Simulation summary

1. LiI (space group P63mc), -2.25% biaxial strain in the (0001) plane: PBE+D3 mean electron effective mass 0.34 m_e
2. monoclinic CrKO$_7$P$_2$ (space group No. 5): GGA-PBE (remark: doubtful) mean electron effective mass 2.56 m_e
3. Sn5S3Se7 (space group Cm): r²SCAN+rVV10 mean electron effective mass 0.30 m_e
4. PbSe, sheet, in-plane ε$_{xx}$ = ε$_{yy}$ = -1.2%: r²SCAN mean electron effective mass 0.13 m_e
5. trigonal B$_2$NP (space group No. 156): r²SCAN mean electron effective mass 0.41 m_e
6. ordered W$_{0.5}$Mo$_{0.5}$O$_3$, sheet, uniaxial strain ε$_{xx}$ = +1%, x ∥ shortest lattice vector: revTPSS mean electron effective mass 0.51 m_e
7. monoclinic AlAs$_2$Ga$_2$Sb (space group No. 8), biaxial ε$_∥$ = -1%, (001) plane: r²SCAN (remark: doubtful) mean electron effective mass 0.08 m_e
8. trigonal C$_5$Si (space group No. 156), biaxial ε$_∥$ = +1.5%, (0001) plane: r²SCAN mean electron effective mass 0.42 m_e